Computed values

| formula | case | theory | remark | equilibrium charge state for any Fermi level position in the Si gap [e] |
|---|---|---|---|---|
| Si dangling bond (backed by three O) with P in place of the Si near the interface of SiO2 on Si(110) | 4.3 Å from interface 2 on the amorphous SiO2 side | DFT (r2SCAN) | one site in one model; shallow levels aren't counted | 0.00 |